Calculated properties

PET-OMAD-S (machine-learned potential) predicts that In2SnSe in I-42d has a ΔHf of -0.18 eV atom⁻¹. LDA gives SrBO3 in #1 a ΔHf of -2.75 eV atom⁻¹. r²SCAN predicts that Hf4AlP in #97 has a ΔHf of -0.76 eV atom⁻¹. GGA-PBEsol gives IrSbS in #29 a ΔHf of -0.54 eV atom⁻¹. LDA gives NiSnO3 in R3c (remark: not the ground state; doubtful: it includes the strain energy of another functional's geometry) a ΔHf of -1.54 eV atom⁻¹. PET-OMat-S (machine-learned potential) predicts that Na2ZnSnS4 in #121 has a ΔHf of -0.80 eV atom⁻¹. GGA-PBEsol predicts that Ti2HgI3Br in Cm has a ΔHf of -0.86 eV atom⁻¹. PBEsol+SOC gives TaGe2 in #129 (remark: doubtful: it includes the strain energy of another functional's geometry) a ΔHf of -0.21 eV atom⁻¹. r²SCAN gives TiSiC2 in #186 a ΔHf of -0.26 eV atom⁻¹. revTPSS predicts that CaAuP in #194 (remark: doubtful: it includes the strain energy of another functional's geometry) has a ΔHf of -0.86 eV atom⁻¹. HSE06 predicts that HfZrAsP in #187 (remark: doubtful: it includes the strain energy of another functional's geometry) has a ΔHf of -1.44 eV atom⁻¹. r2SCAN+rVV10+SOC gives TlInBi2S4 in #166 (periodic 1/1 multilayer) a ΔHf of -0.43 eV atom⁻¹. MS1 gives Pb5Ge2Si3 in #160 (remark: doubtful: it includes the strain energy of another functional's geometry) a ΔHf of 0.37 eV atom⁻¹. rev-vdW-DF2 predicts that Cd2HgSeTe2 in #8 (remark: doubtful: it includes the strain energy of another functional's geometry) has a ΔHf of -0.40 eV atom⁻¹. HSE06 gives HgMoN2 in P63mc a ΔHf of 0.21 eV atom⁻¹. r²SCAN predicts that NiCu2 in #139 has a ΔHf of 0.04 eV atom⁻¹.